PtAl₂ (Fm3̄m), vacancy-mediated Bi diffusion, substitutional on the Al site, paired with V_Al | optB86b-vdW on r²SCAN geometries (remark: not checked against measurements) | solute-vacancy binding energy (positive if they attract): 0.50 eV
Ti₅Si₃ (P6₃/mcm), vacancy-mediated Nb diffusion, substitutional on the Ti site, paired with V_Ti | RPBE on r²SCAN geometries (remark: not checked against measurements) | solute-vacancy binding energy (positive if they attract): 0.06 eV
TiSi₂ (Cmcm), vacancy-mediated Sn diffusion, replacing silicon, paired with a silicon vacancy, with a < c < b | r²SCAN (remark: not checked against measurements) | solute-vacancy binding energy (positive if they attract): 0.26 eV
NbSi₂ (P6₂22), vacancy-mediated Sn diffusion, substitutional on the Si site, paired with V_Si | RPBE on r²SCAN geometries (remark: not checked against measurements) | solute-vacancy binding energy (positive if they attract): 0.41 eV
Mo₃Si (Pm3̄n), vacancy-mediated Li diffusion, substitutional on the Mo site, paired with V_Mo | RPBE on r²SCAN geometries (remark: not checked against measurements) | solute-vacancy binding energy (positive if they attract): 0.18 eV
TaB₂ (P6/mmm), vacancy-mediated Pd diffusion, substitutional on the Ta site, paired with V_Ta | r²SCAN (remark: not checked against measurements; the ideal crystal is unstable in this method) | solute-vacancy binding energy (positive if they attract): 0.12 eV
HfC (Fm3̄m), vacancy-mediated Pd diffusion, substitutional on the Hf site, paired with V_Hf | PBEsol on r²SCAN geometries (remark: not checked against measurements) | solute-vacancy binding energy (positive if they attract): 2.72 eV